1. Pb2MnNbO6 (#8): r²SCAN+rVV10 E_f -2.11 eV/atom
2. BaSrHf2O6 (I-42m): DFT-HSE06 calculated band gap 5.54 eV
3. Na2PtAs (#63): r²SCAN+rVV10 net spin moment 0.00 Bohr magnetons per atom
4. PtCu2Te (I-4): DFT-r2SCAN D_calc 10.92 g/cm^3, decomposition energy ΔEd (compound minus competing phases) 273 meV/atom, E_coh per atom 3.90 eV/atom, density of states at the Fermi energy 0.35 per eV per atom
5. Cs2RhAsH6 (P-3m1): DFT-r2SCAN D_calc 3.91 g/cm^3, E_coh per atom 2.45 eV/atom
6. Lu12Ni2In3 (#139): DFT-r2SCAN net spin moment 0.00 Bohr magnetons per atom
7. CoO (#194): r²SCAN+U saturation magnetization 0.00 T, energy of the lowest non-ferromagnetic order relative to the ferromagnetic state -68 meV per magnetic atom
8. LiTaNi2Sb2 (R3m): DFT-r2SCAN D_calc 8.81 g/cm^3, E_coh per atom 4.45 eV/atom